Compound & Symmetry & System & Method & Remark & Result \\
\hline
Cs2Rh2SeS3 & Cm & - & r2SCAN+SOC & doubtful & hole conductivity effective mass (directional harmonic mean) 1.000 m_e \\
Y2CuGa intermetallic & P4/mmm & (110) slab, 9.7 Å thin film & GGA-PBEsol & - & computed band gap Eg 0.00 eV \\
PtAgCu2 intermetallic & R-3m & - & PET-OMat-S (machine-learned potential) & without LO-TO splitting & highest Γ-point phonon frequency 230 1/cm \\
yttrium scandium indium nitride YScIn2N4 & P2/m & Pb at the Sc position, 1 of 4 replaced & r²SCAN & - & substitution energy 6.45 eV \\
sodium rhenium iodide Na2ReI6 & P-31m & - & rVV10 & not the ground state; doubtful & hole conductivity effective mass (directional harmonic mean) 1.963 m_e \\
Sn7Ge4Si3 & Cm & - & GGA-PBEsol & - & DOS near EF (about ±0.4 eV) 0.139 states/eV per atom \\
InTe & Fm-3m & Zn substituting for In, 1 in 16 & r²SCAN & doubtful & substitution energy 0.28 eV \\
mercury zinc telluride HgZn2Te3 & P3m1 & - & Stillinger-Weber (force field) & without LO-TO splitting & highest Γ-point phonon frequency 271 1/cm \\
MnP-type palladium monosilicide & - & Ge at the Si position, 1 of 16 replaced & r2SCAN-L & - & DOS near EF (about ±0.4 eV) 0.283 states/eV per atom \\
Zr2CuZn6 intermetallic & P-3m1 & - & PET-OMAD-S (machine-learned potential) & - & bulk modulus B0 112 GPa \\
Y5AgIn4 intermetallic & P4/mmm & Ge at the In position (14-fold site), 1 of 16 replaced & r2SCAN+D3(BJ)-ATM & - & substitution energy -0.09 eV \\
Ti2Nb2CN3 & C2/m & - & r²SCAN & - & atomic volume 10.3 Å³/atom \\
Pt6AuCu5 intermetallic & Immm & (010) slab, 10.9 Å thin film & GAM & doubtful: it includes the strain energy of another functional's geometry & surface energy σ 1.62 J/m2 \\
Ti & P6/mmm & - & HSEsol & doubtful: the average over energy may be far from the value at the Fermi level itself, and can even change the other way & DOS near EF (about ±0.4 eV) 0.645 states/eV per atom \\
magnesium manganese fluoride MgMn2F6 & R-3 & (0001) slab, 10.1 Å thin film & r2SCAN+rVV10 & - & conduction band minimum below the vacuum level 3.15 eV \\
MnAgZn intermetallic & P4/nmm & - & GGA-PBEsol & - & lowest zone-center optical phonon frequency (negative if imaginary) 79.47 1/cm \\